Relaxed structures from a DFT study of the reaction Si-H + CH3OH → Si-OCH3 + H2 of one molecule with one Si-H bond in hydrogenated amorphous silicon, with 10% H (modelled as H12Si108)

They can include metastable forms, forms that only their symmetry keeps from distorting, and reference structures, such as a clean host or a free molecule. Many lattices were held, and may come from another functional. Learned potentials proposed many of the starting structures, and made any amorphous part.

A cell of the film with the gas or its products, at a minimum along the reaction's path (1 C, 16 H, 1 O and 108 Si atoms), relaxed in r2SCAN+rVV10:
126
Lattice="12.8895 0.1706 -0.2173 0.1676 13.565 -0.2378 -0.2162 -0.2357 13.3633" pbc="T T T"
Si 4.015 8.893 -0.023
Si 11.516 10.586 0.043
Si 4.801 13.169 0.034
H 12.369 5.306 0.12
Si 6.228 6.088 0.227
Si 8.5 5.232 0.405
H 11.026 7.145 0.385
Si 9.553 7.311 0.482
Si 0.891 11.01 0.541
H 11.28 13.412 0.891
Si 7.22 9.868 1.034
Si 3.194 3.29 1.074
H 1.865 3.968 1.084
O 12.483 5.332 1.083
H 1.399 6.207 1.137
Si 8.572 13.255 1.065
H 12.843 7.408 1.161
Si 6.566 12.074 1.178
Si 5.71 8.113 1.36
Si 7.148 1.755 1.571
C 0.418 6.266 1.624
Si 12.002 0.924 1.694
Si 4.811 4.895 1.659
Si 2.763 9.941 1.688
Si 3.185 13.317 1.748
Si 0.958 12.793 2.011
Si 9.081 8.986 2.124
Si 8.214 3.716 2.177
Si 10.89 10.471 2.365
H 0.572 6.232 2.705
H 10.906 6.493 2.749
Si 3.399 1.786 2.873
Si 9.69 12.523 3.013
Si 3.898 11.583 3.117
H 12.707 4.45 3.208
Si 3.615 6.13 3.196
Si 2.598 8.181 3.302
Si 5.628 1.357 3.446
Si 6.456 4.674 3.366
Si 6.027 12.507 3.39
Si 10.731 0.983 3.614
Si 4.985 8.116 3.632
Si 9.385 2.815 3.977
Si 10.533 6.681 4.181
Si 8.657 8.089 4.24
Si 12.429 10.3 4.235
Si 0.687 12.206 4.311
Si 6.705 6.798 4.475
Si 7.994 11.944 4.568
Si 0.42 4.501 4.77
Si 2.743 4.646 4.883
Si 5.946 3.127 5.048
Si 2.754 2.24 5.092
Si 1.115 8.34 5.113
Si 2.855 11.948 5.144
Si 10.106 4.641 5.198
Si 12.183 0.619 5.324
Si 12.527 6.751 5.371
Si 7.934 2.119 5.68
Si 8.64 9.975 5.7
Si 0.538 2.453 5.891
H 11.271 4.164 6.011
Si 10.954 10.627 6.041
Si 7.761 13.542 6.258
Si 3.394 0.407 6.539
Si 6.78 6.232 6.731
Si 11.391 12.867 6.741
Si 3.345 10.339 6.771
Si 2.786 8.036 6.893
Si 5.325 4.423 6.999
Si 8.843 5.188 7.026
Si 3.273 5.572 6.97
Si 5.645 13.449 7.303
Si 8.384 3.058 7.73
Si 12.098 7.237 7.658
Si 12.132 9.58 7.756
Si 7.391 10.008 7.755
Si 5.291 11.184 7.901
Si 9.439 13.277 7.9
Si 1.304 10.618 8.047
Si 0.852 2.803 8.192
Si 6.676 7.859 8.436
Si 0.373 12.705 8.41
Si 1.955 0.757 8.514
Si 10.178 6.197 8.603
Si 6.32 3.27 8.801
Si 2.154 4.644 8.909
Si 9.788 1.817 9.059
Si 8.965 11.258 9.118
Si 2.595 7.918 9.291
Si 5.531 1.138 9.532
Si 11.887 2.895 9.46
Si 0.803 6.458 9.485
Si 11.122 10.394 9.727
Si 8.282 6.866 9.784
Si 4.874 7.548 9.944
Si 2.211 10.041 10.08
Si 4.351 10.94 10.062
Si 7.223 4.798 10.343
Si 12.344 12.398 10.289
Si 10.91 4.872 10.428
Si 3.315 0.923 10.472
H 12.541 2.117 10.564
Si 3.361 4.505 11.064
Si 9.007 1.699 11.226
Si 12.291 6.72 11.156
Si 8.094 11.797 11.213
Si 6.986 0.453 11.282
Si 5.341 5.709 11.313
Si 3.435 12.52 11.432
Si 11.04 8.821 11.521
Si 5.104 9.297 11.456
Si 8.984 4.022 11.695
Si 8.837 8.048 11.737
Si 10.831 0.31 11.812
Si 1.333 11.464 11.754
H 2.39 5.266 11.923
Si 7.286 9.755 12.096
Si 3.655 2.479 12.226
H 0.233 6.271 12.573
Si 9.856 12.244 12.742
H 11.729 3.155 12.884
H 2.855 7.582 12.885
Si 5.613 1.324 13.005
H 0.75 1.489 12.951
Si 12.182 1.753 13.051

A cell of the film with the gas or its products, at a minimum along the reaction's path (1 C, 16 H, 1 O and 108 Si atoms), relaxed in r2SCAN+rVV10:
126
Lattice="12.8895 0.1706 -0.2173 0.1676 13.565 -0.2378 -0.2162 -0.2357 13.3633" pbc="T T T"
H 12.19 3.646 0.026
Si 4.017 9.053 0.068
Si 4.823 13.313 0.129
H 1.524 1.006 0.168
Si 11.514 10.771 0.158
Si 11.461 2.378 0.255
Si 6.237 6.255 0.314
Si 8.489 5.378 0.486
H 11.083 7.203 0.554
Si 9.602 7.429 0.586
Si 0.899 11.169 0.648
H 10.092 2.764 0.719
Si 3.242 3.434 1.147
H 1.919 4.135 1.139
Si 7.235 10.001 1.147
H 11.339 13.464 1.088
Si 8.576 13.391 1.204
Si 6.573 12.207 1.288
Si 5.702 8.265 1.455
Si 7.172 1.892 1.697
Si 4.838 5.041 1.743
Si 2.756 10.082 1.784
Si 12.021 0.99 1.948
Si 3.235 13.444 1.871
Si 1.019 12.923 2.144
Si 9.102 9.109 2.225
Si 8.227 3.869 2.277
Si 10.893 10.613 2.481
H 10.967 6.682 2.889
Si 3.416 1.934 2.955
H 12.807 4.81 3.187
Si 3.567 6.248 3.234
Si 3.903 11.698 3.242
Si 9.661 12.625 3.155
Si 2.526 8.284 3.341
Si 6.463 4.827 3.463
Si 6.02 12.636 3.496
Si 5.634 1.496 3.55
Si 4.926 8.241 3.706
Si 10.688 1.052 3.803
Si 9.403 2.95 4.075
Si 10.534 6.83 4.311
Si 8.645 8.231 4.345
Si 12.43 10.457 4.352
Si 0.69 12.358 4.439
Si 6.673 6.957 4.565
Si 7.966 12.059 4.687
Si 0.433 4.72 4.809
Si 2.749 4.806 4.973
Si 5.935 3.282 5.137
Si 2.747 2.401 5.164
Si 1.109 8.497 5.202
Si 10.124 4.774 5.305
Si 2.857 12.111 5.261
Si 12.183 0.758 5.475
Si 12.524 6.925 5.504
Si 7.922 2.276 5.76
Si 8.647 10.112 5.82
Si 0.516 2.631 5.908
H 11.259 4.32 6.168
Si 10.963 10.78 6.165
Si 7.583 0.13 6.578
Si 3.373 0.586 6.641
Si 6.762 6.399 6.822
Si 3.342 10.515 6.892
Si 11.405 13.013 6.896
Si 3.278 5.759 7.045
Si 2.782 8.21 6.984
Si 5.315 4.582 7.09
Si 8.831 5.366 7.101
Si 5.468 0.052 7.626
Si 8.367 3.233 7.801
Si 12.124 7.417 7.801
Si 12.152 9.766 7.894
Si 7.395 10.171 7.867
Si 5.299 11.355 8.002
Si 9.418 13.423 7.989
Si 0.817 3.018 8.217
Si 1.311 10.817 8.181
Si 6.655 8.032 8.527
Si 1.925 0.969 8.614
Si 0.366 12.897 8.581
Si 10.152 6.419 8.661
Si 6.311 3.435 8.891
Si 2.17 4.828 8.974
Si 9.765 1.971 9.102
Si 8.971 11.416 9.238
Si 2.583 8.078 9.384
Si 11.818 3.11 9.49
Si 5.535 1.289 9.617
Si 0.81 6.608 9.649
Si 8.276 7.06 9.867
Si 11.145 10.606 9.871
Si 4.863 7.724 10.033
Si 2.231 10.198 10.192
Si 4.371 11.102 10.166
Si 7.228 4.984 10.403
Si 10.848 5.09 10.474
Si 12.362 12.63 10.486
Si 3.339 1.093 10.556
O 12.562 2.391 10.823
H 1.462 3.234 10.953
Si 3.44 4.667 11.13
Si 8.966 1.86 11.246
Si 12.273 6.863 11.321
Si 8.092 11.94 11.328
Si 6.979 0.584 11.361
Si 5.374 5.901 11.398
Si 3.45 12.685 11.521
Si 11.064 8.999 11.641
Si 5.117 9.459 11.557
C 0.634 3.066 11.651
Si 8.958 4.181 11.757
Si 8.872 8.196 11.843
H 0.212 4.041 11.929
Si 1.363 11.61 11.867
Si 10.775 0.546 11.982
H 2.445 5.395 11.989
Si 7.3 9.889 12.208
Si 3.764 2.64 12.31
H 1.02 2.584 12.546
H 0.095 6.336 12.804
Si 9.833 12.419 12.86
H 0.844 0.638 12.953
H 2.86 7.743 12.97
Si 5.665 1.457 13.118

A cell of the film after the reaction, with the volatile product taken out (1 C, 14 H, 1 O and 108 Si atoms), relaxed in r2SCAN+rVV10:
124
Lattice="12.8895 0.1706 -0.2173 0.1676 13.565 -0.2378 -0.2162 -0.2357 13.3633" pbc="T T T"
H 11.999 3.727 0.023
Si 4.019 9.07 0.063
Si 4.84 13.332 0.123
Si 11.514 10.787 0.151
Si 11.393 2.394 0.255
Si 6.232 6.265 0.309
Si 8.487 5.39 0.483
H 11.083 7.21 0.551
Si 9.603 7.44 0.584
Si 0.898 11.183 0.642
H 10 2.654 0.736
Si 3.234 3.442 1.132
H 1.911 4.141 1.115
Si 7.239 10.013 1.141
H 11.354 13.511 1.078
Si 8.583 13.404 1.201
Si 6.583 12.22 1.286
Si 5.704 8.278 1.449
Si 7.176 1.903 1.697
Si 4.83 5.051 1.736
Si 2.757 10.098 1.781
Si 3.242 13.469 1.849
Si 12.041 1.037 1.938
Si 1.027 12.955 2.109
Si 9.106 9.122 2.221
Si 8.226 3.883 2.274
Si 10.898 10.627 2.474
Si 3.412 1.953 2.949
H 10.978 6.701 2.888
Si 9.673 12.643 3.149
H 12.807 4.821 3.197
Si 3.568 6.263 3.234
Si 3.903 11.721 3.226
Si 2.527 8.299 3.339
Si 5.63 1.512 3.544
Si 6.459 4.839 3.456
Si 6.023 12.651 3.493
Si 4.929 8.255 3.7
Si 10.701 1.073 3.795
Si 9.407 2.966 4.07
Si 10.539 6.846 4.309
Si 8.648 8.244 4.341
Si 12.438 10.48 4.342
Si 0.696 12.386 4.415
Si 6.675 6.971 4.559
Si 7.975 12.073 4.677
Si 0.437 4.737 4.817
Si 2.752 4.823 4.977
Si 5.932 3.297 5.132
Si 2.749 2.418 5.161
Si 1.111 8.515 5.201
Si 2.858 12.128 5.248
Si 10.126 4.79 5.301
Si 12.191 0.776 5.47
Si 12.526 6.943 5.508
Si 7.92 2.288 5.747
Si 8.653 10.126 5.815
Si 0.522 2.649 5.918
H 11.262 4.332 6.162
Si 10.971 10.793 6.158
Si 7.592 0.142 6.567
Si 3.381 0.599 6.631
Si 6.767 6.415 6.818
Si 3.343 10.53 6.882
Si 11.414 13.027 6.889
Si 2.78 8.226 6.988
Si 5.318 4.599 7.087
Si 8.839 5.383 7.1
Si 3.277 5.769 7.057
Si 5.478 0.061 7.611
Si 8.358 3.251 7.784
Si 12.123 7.43 7.806
Si 12.155 9.778 7.891
Si 7.4 10.185 7.864
Si 5.3 11.367 7.997
Si 9.427 13.44 7.979
Si 0.826 3.024 8.233
Si 1.315 10.828 8.175
Si 6.665 8.045 8.527
Si 1.941 0.974 8.611
Si 0.372 12.908 8.576
Si 10.165 6.411 8.676
Si 6.312 3.449 8.884
Si 2.162 4.835 8.991
Si 9.759 1.999 9.079
Si 8.979 11.432 9.232
Si 2.585 8.102 9.392
Si 11.818 3.12 9.489
Si 5.559 1.295 9.601
Si 0.813 6.627 9.651
Si 8.28 7.064 9.869
Si 11.152 10.615 9.87
Si 4.867 7.74 10.031
Si 2.229 10.227 10.196
Si 4.372 11.122 10.164
Si 7.223 4.993 10.405
Si 3.376 1.101 10.54
Si 10.871 5.09 10.5
Si 12.363 12.643 10.479
O 12.47 2.269 10.782
H 1.476 2.89 11.1
Si 3.417 4.674 11.139
Si 8.973 1.873 11.227
Si 12.292 6.869 11.333
Si 8.102 11.952 11.324
Si 6.992 0.596 11.354
Si 5.36 5.91 11.393
Si 3.457 12.708 11.525
Si 11.069 9.006 11.641
Si 5.121 9.477 11.553
C 0.609 2.72 11.745
Si 8.957 4.191 11.756
Si 8.875 8.206 11.841
Si 1.361 11.65 11.873
Si 10.783 0.564 11.962
H 2.425 5.392 12.01
H 0.293 3.686 12.161
Si 7.306 9.903 12.202
Si 3.779 2.647 12.302
H 0.9 2.047 12.561
H 0.123 6.35 12.812
Si 9.841 12.44 12.854
H 2.863 7.761 12.962
Si 5.682 1.473 13.112

A cell of the film after the reaction, with the volatile product taken out (1 C, 14 H, 1 O and 108 Si atoms), relaxed in r2SCAN+rVV10:
124
Lattice="12.8895 0.1706 -0.2173 0.1676 13.565 -0.2378 -0.2162 -0.2357 13.3633" pbc="T T T"
Si 12.287 2.02 0.083
H 11.823 3.432 0.115
H 0.876 1.747 0.159
Si 4.041 9.021 0.179
Si 4.808 13.296 0.243
Si 11.535 10.704 0.268
Si 6.278 6.231 0.431
Si 8.538 5.355 0.613
H 11.115 7.204 0.673
Si 9.632 7.413 0.706
Si 0.912 11.13 0.754
H 1.955 4.146 1.247
H 11.253 13.305 1.199
Si 3.266 3.425 1.258
Si 7.25 9.983 1.254
Si 8.58 13.349 1.299
Si 6.566 12.184 1.393
Si 5.729 8.24 1.569
Si 7.191 1.862 1.802
Si 4.874 5.017 1.851
Si 2.776 10.06 1.885
Si 11.906 0.873 1.999
Si 3.184 13.454 1.953
Si 9.113 9.088 2.339
Si 0.975 12.883 2.259
Si 8.249 3.836 2.392
Si 10.91 10.581 2.595
H 10.967 6.642 2.994
Si 3.432 1.92 3.063
H 12.846 4.781 3.276
Si 3.601 6.229 3.338
Si 3.887 11.712 3.326
Si 9.657 12.592 3.261
Si 2.553 8.262 3.443
Si 6.488 4.799 3.578
Si 6.017 12.617 3.603
Si 5.651 1.472 3.658
Si 4.954 8.222 3.82
Si 10.672 1.034 3.902
Si 9.41 2.934 4.202
Si 10.55 6.805 4.42
Si 8.662 8.206 4.457
Si 12.445 10.425 4.463
Si 0.707 12.322 4.554
Si 6.695 6.929 4.679
Si 7.965 12.037 4.8
Si 0.463 4.692 4.901
Si 2.779 4.784 5.074
Si 2.771 2.381 5.275
Si 5.965 3.251 5.256
Si 1.134 8.47 5.303
Si 10.149 4.752 5.425
Si 2.875 12.091 5.369
Si 12.199 0.74 5.552
Si 12.552 6.894 5.594
Si 7.95 2.252 5.904
Si 8.657 10.088 5.927
Si 0.535 2.61 6.011
H 11.29 4.292 6.279
Si 10.974 10.757 6.268
Si 7.604 0.103 6.704
Si 3.396 0.565 6.752
Si 6.791 6.367 6.936
Si 3.371 10.492 6.992
Si 11.419 12.998 6.982
Si 3.316 5.742 7.14
Si 2.812 8.191 7.086
Si 5.346 4.55 7.205
Si 8.857 5.328 7.225
Si 5.487 0.03 7.749
Si 12.153 7.384 7.887
Si 8.415 3.196 7.952
Si 12.176 9.728 7.979
Si 7.409 10.142 7.975
Si 5.316 11.331 8.121
Si 9.447 13.396 8.112
Si 0.838 3 8.322
Si 1.337 10.785 8.275
Si 6.678 8.002 8.64
Si 1.944 0.952 8.721
Si 0.39 12.866 8.655
Si 10.177 6.41 8.762
Si 6.344 3.409 9.014
Si 2.212 4.813 9.062
Si 9.809 1.926 9.281
Si 8.992 11.376 9.337
Si 2.614 8.068 9.49
Si 11.863 3.106 9.628
Si 5.561 1.27 9.743
Si 0.845 6.596 9.736
Si 8.302 7.032 9.979
Si 11.158 10.537 9.95
Si 4.891 7.702 10.147
Si 2.246 10.187 10.301
Si 4.384 11.092 10.286
Si 7.275 4.95 10.527
Si 12.361 12.55 10.533
Si 10.87 5.085 10.573
Si 3.346 1.086 10.668
O 12.696 2.517 10.982
H 1.017 4.031 11
Si 3.491 4.651 11.224
Si 9.03 1.831 11.446
Si 12.306 6.844 11.411
Si 8.11 11.903 11.425
Si 7.018 0.564 11.486
Si 5.423 5.88 11.511
Si 3.443 12.679 11.632
Si 11.086 8.957 11.739
Si 5.133 9.44 11.668
C 0.625 3.364 11.771
Si 9.014 4.164 11.891
Si 8.893 8.165 11.958
Si 1.353 11.605 11.974
Si 10.814 0.416 12.074
H 2.514 5.408 12.08
H 1.452 2.878 12.286
Si 7.319 9.859 12.315
Si 3.786 2.629 12.419
H 0.073 3.975 12.492
H 0.132 6.328 12.894
Si 9.848 12.336 12.973
H 2.884 7.712 13.082
Si 5.675 1.422 13.23
